Computed values

Calculations on the gas-phase dissociative electron attachment e⁻ + TeH(OSiMe3) → Te(OSiMe3) + H⁻ with B2GP-PLYP-D3(BJ)//ωB97X-D3(BJ) (remark: not checked against measurements) yield a thermochemical onset at 0 K of 1.98 eV.